crystal	symmetry	system	theory	remark	conduction-band effective mass [m0]
InAlBN3	P3m1	-	GGA-PBEsol	-	0.26
Al2B3N3P2	Cm	pressurized to 10 GPa	r²SCAN	doubtful	0.47
PtSe2	-	sheet, -1.2% uniaxial strain in its plane, at right angles to a shortest lattice vector	GGA-PBEsol	doubtful: the k-points may have missed a band edge, or a crossing of bands	0.27
SrZn4S5	R-3m	-	GGA-PBEsol	-	0.23
NbOBr3	C2/m	on the lattice of PaOBr3	r²SCAN	doubtful	4.14
In3AlO6	R3	(0001)-plane biaxial strain: -1.6%	LDA	-	0.20
ZrTiO4	Pc	fixed HfZrO4 cell	GGA-PBE	doubtful	1.82
WMoS2Se2	Pm	(001)-plane biaxial strain: +1.5%	vdW-DF-cx	-	0.70
SnSiGe2O8	P-1	(001)-plane biaxial strain: +1%	r²SCAN	-	0.28
HgP4	P21/c	-	GGA-PBEsol	doubtful	0.32
CdZnS2	P3m1	(10-10)-plane biaxial strain: -1.2%	revPBE	-	0.15
InAu7O4	C2/m	-	r²SCAN	-	0.74
GeTi3O8	Pmmm	fixed HfTi3O8 cell	GFN1-xTB (tight binding)	-	1.55
Hf2ZrTiO8	Pmm2	-	GGA-PBE	-	1.37
orthorhombic MgGeN2	Pna21	-	MS2	-	0.24
Sr3O2Se	P-3m1	-	PBEsol+D3(BJ)	-	0.45
Ga3Al3As2Sb4	Cm	ε_biax = -2.4% in the (100) plane, all other strains zero	MS2	-	0.15
AlB3N4	Imm2	-	PBE+D3	-	0.94
Sb2STe2	-	two-dimensional structure, under an in-plane biaxial strain of +2.4%	PW91	-	0.16
InScO3	P63/mmc	on the lattice of InGaO3	LDA	-	0.33
Al3As2Sb	I-4m2	-	r²SCAN	doubtful	0.34
TiSiC2	P63mc	-	PBE+SOC	-	0.42
Bi2Sb2Se3Te3	R3m	(0001)-plane biaxial strain: -2%	PBE+D4	doubtful: the gap is so narrow that the bands may be inverted	0.27
rock-salt RbH	Fm-3m	-	GGA-PBEsol	-	0.46
PbWS4	I41/a	-	GGA-PBEsol	-	2.01
CdZnTe2	R3m	+2% biaxial strain in the (0001) plane	GLLB-SC	-	0.08
CsLiSnN2	P-4m2	(001)-plane biaxial strain: +0.5%	r²SCAN	-	0.24
SnGe3Se3Te	Pm	[010] axis strained by +1.5%, remaining dimensions unchanged	LDA	doubtful	0.23
Ba2AgInO4	P4/mmm	-	GGA-PBE	-	0.26
Sn3SiO8	R-3	+2% [11-20] uniaxial strain	mBJ	-	0.25
Si3Ge3N8	Pm	+1% biaxial strain in the (001) plane	LDA	-	0.42
PbCdSe2	P3m1	-	vdW-DF-cx	-	0.34